DFT results

compound	space group	case	functional	remark	result
CsNaZnS2	-	(001) film, ca. 8 Å thick, in the ordered crystal's own setting, outermost S sites occupied by Te	BLYP	-	ionization energy 4.30 eV
AlBiO4(1 0 0) surface	Cmmm, orthorhombic	film thickness 13.0 Å	DFT (r2SCAN)	-	surface energy 1.69 J/m2
ordered In0.5GaAl0.5O3	R-3, rhombohedral	-	SevenNet-l3i5 (machine-learned potential)	-	shear modulus (Hill average) 87.45 GPa; Young's modulus (Hill average) 222.7 GPa; elastic constant C11 351.7 GPa; elastic constant C12 141.0 GPa; elastic constant C13 69.07 GPa; elastic constant C33 253.1 GPa
InGaTe3	P2_1/c, monoclinic	-	DFT (LDA)	-	theoretical smallest direct gap 0.675 eV
FePt2Ni6(0 0 1) surface	C2/m, monoclinic	film thickness 14.4 Å	hybrid DFT (HSE06)	-	theoretical band gap 0.00 eV
HfAu4Ga(1 0 0) surface	Cmmm, orthorhombic	film thickness 9.8 Å	SevenNet-l3i5 (machine-learned potential)	-	surface energy 0.60 J/m2
VWSn	I4/mmm, tetragonal	-	PET-OMat-S (machine-learned potential)	-	shear modulus (Hill average) 57.32 GPa; Young's modulus (Hill average) 149.8 GPa; elastic constant C11 223.5 GPa; elastic constant C12 89.10 GPa; elastic constant C13 92.56 GPa; elastic constant C33 175.1 GPa
YRu4Sn6	I-42m, tetragonal	-	r2SCAN+D3(BJ)	-	density of states within about 0.4 eV of the Fermi level 0.551 states/eV per atom
TaNi5(1 0 0) surface	C2/m, monoclinic	film thickness 3.8 Å	hybrid DFT (HSE06)	-	theoretical band gap 0.00 eV
Sr2GeO4(0 1 0) surface	Fddd, orthorhombic	film thickness 10.4 Å	HISS	-	theoretical smallest direct gap 4.982 eV
B2CS	I-42d	(110) surface, 7.3 Å film	DFT (LDA)	doubtful: it includes the strain energy of another functional's geometry	surface energy 2.06 J/m2
MgAg8Sn2(1 1 0) surface	C2/m, monoclinic	film thickness 11.8 Å	DFT (r2SCAN)	-	density of states within about 0.2 eV of the Fermi level 0.328 states/eV per atom